| Formula | Case | Theory | Remark | log10 kr (s⁻¹, ZPE-corrected, T = 125 °C) | log10 kr (s⁻¹, ZPE-corrected, T = 400 °C) |
|---|---|---|---|---|---|
| threefold-coordinated Si atom bonded to two Si and one O, close to the SiO2/Si(001) interface | 1.2 Å into the Si from interface 1, total charge 0, reaction: Si-H + H2O → Si-OH + H2 | HISS + transition-state theory with a kT/h prefactor | one path at one site in one model; the products have a lower arrangement; not checked against measurements | -2.9 | 3.8 |
| a regular O atom near the interface of amorphous HfO2 on amorphous InGaZnO4 | 3.1 Å into the amorphous HfO2 from interface 1, total charge +1, reaction: O-H → H on another O, sought towards the channel's middle | HISS + transition-state theory with a kT/h prefactor | one path at one site in one model; not checked against measurements | 6.2 | 9.2 |
| threefold-coordinated Si atom bonded to two Si and one O, close to the Al2O3/Si(001) interface | 0.6 Å into the Si from interface 1, the upper (001) face of Si against Al2O3, total charge 0, reaction: Si• + H2O → Si-OH + H | LC-ωPBE + transition-state theory with a kT/h prefactor | one path at one site in one model; the released atom ends up bonded, not free; an end point may not be fully relaxed; more than one step, with one saddle converged; not checked against measurements | 0.6 | 5.9 |
| oxygen vacancy near the a-HfO2/a-InGa3Zn2O8 interface | 6.3 Å into the amorphous InGa3Zn2O8 from interface 1, total charge +1, reaction: H in the O vacancy → the vacancy + H on a nearby anion | r2SCAN + transition-state theory with a kT/h prefactor | one path at one site in one model; the products have a lower arrangement; not checked against measurements | 3.1 | 7.4 |
| a Si dangling bond (backed by three Si) near the interface of Si2N2O on Si(001) | 1.0 Å into the Si from interface 2, total charge -1, reaction: Si-H + H in a bond of the channel → bare Si + H2 | HISS + transition-state theory with a kT/h prefactor | one path at one site in one model; the bonds that change differ from those named; the products have a lower arrangement; the same calculation in HSE06 missed its lab check | 1.5 | 6.4 |
| near-interfacial V_O in model 2 of an amorphous SiO2/InGaZnO4 bilayer, both layers amorphous | 6.6 Å into the amorphous InGaZnO4 from interface 1, total charge +1, reaction: H in the O vacancy → the vacancy + H on a nearby anion | r2SCAN + transition-state theory with a kT/h prefactor | one path at one site in one model; the products have a lower arrangement; not checked against measurements | 2.1 | 6.8 |
| Si dangling bond (three C back bonds) near the interface of SiO2 with the polar faces of 4H-SiC | 0.8 Å into the 4H-SiC from interface 1, the Si face, (0001), of 4H-SiC against SiO2, total charge 0, reaction: Si• + NH3 → Si-NH2 + H | HSE06 + transition-state theory with a kT/h prefactor | one path at one site in one model; an end point may not be fully relaxed; more than one step, with one saddle converged; not checked against measurements | 8.2 | 10.3 |
| threefold-coordinated Si atom with one dangling bond and three N neighbours, near the interface between Si3N4 and the polar faces of Al0.25Ga0.75N | 5.1 Å into the amorphous Si3N4 from interface 2, the N face, (000-1), of Al0.25Ga0.75N against Si3N4, total charge 0, reaction: Si• + HF → Si-F + H | r2SCAN + transition-state theory with a kT/h prefactor | one path at one site in one model; a higher saddle may be missing; more than one step, with one saddle converged; not checked against measurements | 5.8 | 8.9 |
| oxygen vacancy near the a-La2O3/a-SiO2 interface | 1.8 Å into the amorphous La2O3 from interface 1, total charge 0, reaction: the O vacancy + H2 → 2 H on its cations | r2SCAN + transition-state theory with a kT/h prefactor | one path at one site in one model; the products have a lower arrangement; a lower spin state wasn't relaxed; not checked against measurements | -19.6 | -6.1 |
| a Ge dangling bond (backed by three Ge) near the interface of GeO2 on Ge(001) | 1.5 Å into the Ge from interface 2, total charge +1, reaction: Ge-H + H in a bond of the channel → bare Ge + H2 | HISS + transition-state theory with a kT/h prefactor | one path at one site in one model; not checked against measurements | 4.3 | 8.0 |
| an O vacancy near the interface of Hf0.5Zr0.5O2/SiO2 on Si(001) | 0.1 Å into the amorphous Hf0.5Zr0.5O2 from interface 2, the first interface of SiO2 with Hf0.5Zr0.5O2, total charge 0, reaction: the O vacancy + H2 → 2 H on its cations | HSE06 + transition-state theory with a kT/h prefactor | one path at one site in one model; an end point may not be fully relaxed; not checked against measurements | -11.4 | -1.3 |
| a regular O atom near the interface of amorphous Al2O3 on amorphous InGa3Zn2O8 | 0.4 Å into the amorphous Al2O3 from interface 2, total charge +1, reaction: O-H → H on another O, sought towards the channel's middle | HISS + transition-state theory with a kT/h prefactor | one path at one site in one model; not checked against measurements | 2.0 | 6.7 |
| oxygen vacancy near the a-Al2O3/a-InGaZnO4 interface | 2.4 Å into the amorphous InGaZnO4 from interface 1, total charge +2, reaction: H in the O vacancy + H on a nearby anion → the vacancy + H2 | HSE06 + transition-state theory with a kT/h prefactor | one path at one site in one model; not checked against measurements | 9.9 | 11.4 |
| dangling bond of O3≡Si• type near the SiO2/Si0.75Ge0.25(001) interface (Si0.75Ge0.25 strained to Si) | 3.6 Å into the amorphous SiO2 from interface 2, total charge 0, reaction: Si• + HCl → Si-Cl + H | r2SCAN + transition-state theory with a kT/h prefactor | one path at one site in one model; the released atom ends up bonded, not free; an end point may not be fully relaxed; more than one step, with one saddle converged; not checked against measurements | -8.6 | 0.4 |
| regular O atom near the interface of amorphous Al2O3 on β-Ga2O3(-201) | 3.4 Å into the amorphous Al2O3 from interface 2, total charge +1, reaction: O-H → H on another O, sought towards the channel's middle | r2SCAN + transition-state theory with a kT/h prefactor | one path at one site in one model; the products have a lower arrangement; not checked against measurements | 10.9 | 11.9 |
| a Si dangling bond (backed by two Ge and one O) near the interface of HfO2/SiO2 on Si0.75Ge0.25(001) strained to Si | 0.4 Å into the Si0.75Ge0.25 from interface 4, the lower (001) face of Si0.75Ge0.25 against SiO2, total charge 0, reaction: Si-F + H2O → Si-OH + HF | HSE06 + transition-state theory with a kT/h prefactor | one path at one site in one model; not checked against measurements | 8.8 | 10.7 |
| near-interface Ga dangling bond with three N back-bonds at Al2SiO5/GaN(0001) | 0.9 Å into the GaN from interface 1, the Ga face, (0001), of GaN against Al2SiO5, total charge 0, reaction: Ga• + HF → Ga-F + H | RPBE + transition-state theory with a kT/h prefactor | one path at one site in one model; not checked against measurements | 5.1 | 8.5 |
| threefold-coordinated Si atom bonded to two Si and one O, close to the HfO2/Si(001) interface | 0.6 Å into the Si from interface 2, the lower (001) face of Si against HfO2, total charge 0, reaction: Si-H + H′2 → Si-H′ + HH′ | HSE06 + transition-state theory with a kT/h prefactor | one path at one site in one model; the products have a lower arrangement; this method missed its lab check | -3.3 | 3.6 |
| three-coordinated Si defect (2 × Si, 1 × O neighbors) near the interface of Si(001) with a SiO2/HfO2 stack, SiO2 next to the Si | 0.5 Å into the Si from interface 4, the lower (001) face of Si against SiO2, total charge 0, reaction: Si-H + NH3 → Si-NH2 + H2 | RPBE + transition-state theory with a kT/h prefactor | one path at one site in one model; the products have a lower arrangement; not checked against measurements | 1.6 | 6.4 |
| regular O site near the interface between amorphous In3GaZn2O8 and amorphous HfO2 on top of it | 2.1 Å into the amorphous HfO2 from interface 2, total charge +1, reaction: O-H → H on another O, sought towards the channel's middle | r2SCAN + transition-state theory with a kT/h prefactor | one path at one site in one model; not checked against measurements | 8.1 | 10.3 |
| As_2O≡Ga• near Al2O3 on cation-terminated In0.5Ga0.5As(001) | 0.5 Å into the In0.5Ga0.5As from interface 2, the lower cation-terminated (001) face of In0.5Ga0.5As against Al2O3, total charge 0, reaction: Ga• + HCl → Ga-Cl + H | HSE06 + transition-state theory with a kT/h prefactor | one path at one site in one model; the dangling bond's spin starts on another atom; the released atom ends up bonded, not free; the products have a lower arrangement; not checked against measurements | -1.0 | 4.9 |
| near-interface Ga dangling bond with three N back-bonds at Al2O3/Al0.25Ga0.75N(0001) | 0.9 Å into the Al0.25Ga0.75N from interface 1, the Ga face, (0001), of Al0.25Ga0.75N against Al2O3, total charge 0, reaction: Ga-H + HF → Ga-F + H2 | r2SCAN+rVV10 + transition-state theory with a kT/h prefactor | one path at one site in one model; an end point may not be fully relaxed; the products have a lower arrangement; not checked against measurements | 2.4 | 6.9 |
| threefold-coordinated Ga atom with one dangling bond and three N neighbours, near the interface between SiO2 and the polar faces of Al0.25Ga0.75N | 0.6 Å into the Al0.25Ga0.75N from interface 1, the metal face, (0001), of Al0.25Ga0.75N against SiO2, total charge 0, reaction: among the atoms of Ga• + HF, a step that breaks O-H and forms O-H | HSE06 + transition-state theory with a kT/h prefactor | one path at one site in one model; a more direct path may be much lower; not checked against measurements | 5.9 | 9.0 |
| regular Al–O linkage near the interface of an amorphous Al2O3 film on a bixbyite In2O3(001) surface | 2.0 Å into the amorphous Al2O3 from interface 2, total charge 0, reaction: Al-O + H2 → Al-H + H-O | r2SCAN + transition-state theory with a kT/h prefactor | one path at one site in one model; may include a change elsewhere in the stack; an end point may not be fully relaxed; not checked against measurements | 6.9 | 9.6 |